DFT results

According to DFT-HSE06, AgMgInSe3 (Cm, no. 8) has a valence band complexity factor Nv*K* from HSE06 of 5.4, a minimum effective mass of holes over all directions at the HSE06 level of 0.28 m₀, a HSE06-calculated hole mass mh along the highest-mass direction of 26.67 m₀, a min[E_VB1(k) − E_VB2(k)] for the top two valence bands near the VBM (HSE06) of 0.40 eV, an assured Nv*K* for holes (HSE06) of 4.0 and an assured HSE06 hole DOS effective mass of 1.86 m₀. According to DFT-HSE06, YAl3N4 (Cm, no. 8) has a valence band complexity factor Nv*K* from HSE06 of 2.8, a minimum effective mass of holes over all directions at the HSE06 level of 1.45 m₀, a min[E_VB1(k) − E_VB2(k)] for the top two valence bands near the VBM (HSE06) of 0.22 eV, an assured Nv*K* for holes (HSE06) of 2.8 and an assured HSE06 hole DOS effective mass of 5.80 m₀. According to DFT-HSE06, In2TeS4 (I4/m, no. 87) has a valence band complexity factor Nv*K* from HSE06 of 2.9, a minimum effective mass of holes over all directions at the HSE06 level of 2.31 m₀, a HSE06-calculated hole mass mh along the highest-mass direction of 4.98 m₀, a min[E_VB1(k) − E_VB2(k)] for the top two valence bands near the VBM (HSE06) of 0.37 eV, an assured Nv*K* for holes (HSE06) of 2.3 and an assured HSE06 hole DOS effective mass of 4.42 m₀. At the DFT-HSE06 level, Cd2OS (I-42d, no. 122) shows a valence band complexity factor Nv*K* from HSE06 of 1.4, a minimum effective mass of holes over all directions at the HSE06 level of 0.52 m₀, a HSE06-calculated hole mass mh along the highest-mass direction of 1.82 m₀, a min[E_VB1(k) − E_VB2(k)] for the top two valence bands near the VBM (HSE06) of 0.13 eV, an assured Nv*K* for holes (HSE06) of 1.4 and an assured HSE06 hole DOS effective mass of 1.26 m₀. At the DFT-HSE06 level, RbSb5S8 (Cm) shows a valence band complexity factor Nv*K* from HSE06 of 4.2, a minimum effective mass of holes over all directions at the HSE06 level of 0.71 m₀, a HSE06-calculated hole mass mh along the highest-mass direction of 7.54 m₀, a min[E_VB1(k) − E_VB2(k)] for the top two valence bands near the VBM (HSE06) of 0.11 eV, an assured Nv*K* for holes (HSE06) of 2.9 and an assured HSE06 hole DOS effective mass of 2.24 m₀. According to DFT-HSE06, olivine-type Ca2GeS4 has a valence band complexity factor Nv*K* from HSE06 of 1.3, a minimum effective mass of holes over all directions at the HSE06 level of 1.16 m₀, a HSE06-calculated hole mass mh along the highest-mass direction of 3.48 m₀, a min[E_VB1(k) − E_VB2(k)] for the top two valence bands near the VBM (HSE06) of 0.00 eV, an assured Nv*K* for holes (HSE06) of 0.9 and an assured HSE06 hole DOS effective mass of 1.65 m₀. According to DFT-HSE06, Tl2SnP2S6 (P-3m1) has a valence band complexity factor Nv*K* from HSE06 of 5.5, a minimum effective mass of holes over all directions at the HSE06 level of 0.34 m₀, a HSE06-calculated hole mass mh along the highest-mass direction of 1.28 m₀, a min[E_VB1(k) − E_VB2(k)] for the top two valence bands near the VBM (HSE06) of 0.00 eV, an assured Nv*K* for holes (HSE06) of 5.5 and an assured HSE06 hole DOS effective mass of 2.06 m₀. At the DFT-HSE06 level, In4AsP3 (Amm2) shows a valence band complexity factor Nv*K* from HSE06 of 1.3, a minimum effective mass of holes over all directions at the HSE06 level of 0.33 m₀, a HSE06-calculated hole mass mh along the highest-mass direction of 0.68 m₀, a min[E_VB1(k) − E_VB2(k)] for the top two valence bands near the VBM (HSE06) of 0.03 eV, an assured Nv*K* for holes (HSE06) of 1.3 and an assured HSE06 hole DOS effective mass of 0.54 m₀. At the DFT-HSE06 level, CaAgInSe3 (Cm) shows a valence band complexity factor Nv*K* from HSE06 of 7.0, a minimum effective mass of holes over all directions at the HSE06 level of 0.27 m₀, a HSE06-calculated hole mass mh along the highest-mass direction of 27.66 m₀, a min[E_VB1(k) − E_VB2(k)] for the top two valence bands near the VBM (HSE06) of 0.39 eV, an assured Nv*K* for holes (HSE06) of 5.0 and an assured HSE06 hole DOS effective mass of 2.11 m₀. According to DFT-HSE06, ZnBeTe2 (P-4m2, no. 115) has a valence band complexity factor Nv*K* from HSE06 of 0.8, a minimum effective mass of holes over all directions at the HSE06 level of 0.38 m₀, a HSE06-calculated hole mass mh along the highest-mass direction of 0.52 m₀, a min[E_VB1(k) − E_VB2(k)] for the top two valence bands near the VBM (HSE06) of 0.09 eV, an assured Nv*K* for holes (HSE06) of 0.8 and an assured HSE06 hole DOS effective mass of 0.35 m₀. According to DFT-HSE06, BiSbTeSe2 (R3m, no. 160) has a valence band complexity factor Nv*K* from HSE06 of 7.6, a minimum effective mass of holes over all directions at the HSE06 level of 0.13 m₀, a HSE06-calculated hole mass mh along the highest-mass direction of 0.29 m₀, a min[E_VB1(k) − E_VB2(k)] for the top two valence bands near the VBM (HSE06) of 0.48 eV, an assured Nv*K* for holes (HSE06) of 5.4 and an assured HSE06 hole DOS effective mass of 0.50 m₀. At the DFT-HSE06 level, La3BiO7 (Cmcm, no. 63) shows a valence band complexity factor Nv*K* from HSE06 of 1.4, a minimum effective mass of holes over all directions at the HSE06 level of 1.21 m₀, a HSE06-calculated hole mass mh along the highest-mass direction of 7.64 m₀, a min[E_VB1(k) − E_VB2(k)] for the top two valence bands near the VBM (HSE06) of 0.00 eV, an assured Nv*K* for holes (HSE06) of 1.4 and an assured HSE06 hole DOS effective mass of 3.02 m₀. At the DFT-HSE06 level, MgZn7Se8 (F-43m, no. 216) shows a valence band complexity factor Nv*K* from HSE06 of 1.9, a minimum effective mass of holes over all directions at the HSE06 level of 0.72 m₀, a HSE06-calculated hole mass mh along the highest-mass direction of 0.72 m₀, a min[E_VB1(k) − E_VB2(k)] for the top two valence bands near the VBM (HSE06) of 0.00 eV, an assured Nv*K* for holes (HSE06) of 1.9 and an assured HSE06 hole DOS effective mass of 1.10 m₀. At the DFT-HSE06 level, thortveitite-type Ca2As2O7 (C2/m) shows a valence band complexity factor Nv*K* from HSE06 of 2.5, a minimum effective mass of holes over all directions at the HSE06 level of 2.09 m₀, a HSE06-calculated hole mass mh along the highest-mass direction of 4.01 m₀, a min[E_VB1(k) − E_VB2(k)] for the top two valence bands near the VBM (HSE06) of 0.04 eV, an assured Nv*K* for holes (HSE06) of 1.2 and an assured HSE06 hole DOS effective mass of 3.04 m₀. At the DFT-HSE06 level, BiRhS (P213) shows a valence band complexity factor Nv*K* from HSE06 of 5.9, a minimum effective mass of holes over all directions at the HSE06 level of 0.39 m₀, a HSE06-calculated hole mass mh along the highest-mass direction of 0.39 m₀, a min[E_VB1(k) − E_VB2(k)] for the top two valence bands near the VBM (HSE06) of 0.41 eV, an assured Nv*K* for holes (HSE06) of 5.9 and an assured HSE06 hole DOS effective mass of 1.27 m₀. At the DFT-HSE06 level, MgBeTe2 (I-42d, no. 122) shows a valence band complexity factor Nv*K* from HSE06 of 1.1, a minimum effective mass of holes over all directions at the HSE06 level of 0.58 m₀, a HSE06-calculated hole mass mh along the highest-mass direction of 0.65 m₀, a min[E_VB1(k) − E_VB2(k)] for the top two valence bands near the VBM (HSE06) of 0.01 eV, an assured Nv*K* for holes (HSE06) of 1.1 and an assured HSE06 hole DOS effective mass of 0.68 m₀. At the DFT-HSE06 level, CuGaSeS (I212121, no. 24) shows a valence band complexity factor Nv*K* from HSE06 of 1.1, a minimum effective mass of holes over all directions at the HSE06 level of 0.63 m₀, a HSE06-calculated hole mass mh along the highest-mass direction of 0.86 m₀, a min[E_VB1(k) − E_VB2(k)] for the top two valence bands near the VBM (HSE06) of 0.03 eV, an assured Nv*K* for holes (HSE06) of 1.1 and an assured HSE06 hole DOS effective mass of 0.78 m₀. At the DFT-HSE06 level, Ba2PrAlSe5 (Cmc21, no. 36) (carriers: both) (remark: without spin-orbit coupling) shows a valence band complexity factor Nv*K* from HSE06 of 1.7, an assured Nv*K* for holes (HSE06) of 1.7 and a min[E_VB1(k) − E_VB2(k)] for the top two valence bands near the VBM (HSE06) of 0.00 eV. According to DFT-HSE06, HgSnS3 (C2221) has a valence band complexity factor Nv*K* from HSE06 of 1.4, a minimum effective mass of holes over all directions at the HSE06 level of 1.03 m₀, a HSE06-calculated hole mass mh along the highest-mass direction of 1.45 m₀, a min[E_VB1(k) − E_VB2(k)] for the top two valence bands near the VBM (HSE06) of 0.05 eV, an assured Nv*K* for holes (HSE06) of 1.2 and an assured HSE06 hole DOS effective mass of 1.32 m₀. At the DFT-HSE06 level, Ba4CaTi5O15 (P4/mmm, no. 123) shows a valence band complexity factor Nv*K* from HSE06 of 1.9, a minimum effective mass of holes over all directions at the HSE06 level of 1.80 m₀, a HSE06-calculated hole mass mh along the highest-mass direction of 4.86 m₀, a min[E_VB1(k) − E_VB2(k)] for the top two valence bands near the VBM (HSE06) of 0.01 eV, an assured Nv*K* for holes (HSE06) of 1.6 and an assured HSE06 hole DOS effective mass of 2.91 m₀. At the DFT-HSE06 level, pyrite-type RuS2 (Pa-3) shows a valence band complexity factor Nv*K* from HSE06 of 7.8, a minimum effective mass of holes over all directions at the HSE06 level of 2.34 m₀, a HSE06-calculated hole mass mh along the highest-mass direction of 2.34 m₀, a min[E_VB1(k) − E_VB2(k)] for the top two valence bands near the VBM (HSE06) of 0.00 eV, an assured Nv*K* for holes (HSE06) of 4.6 and an assured HSE06 hole DOS effective mass of 6.38 m₀.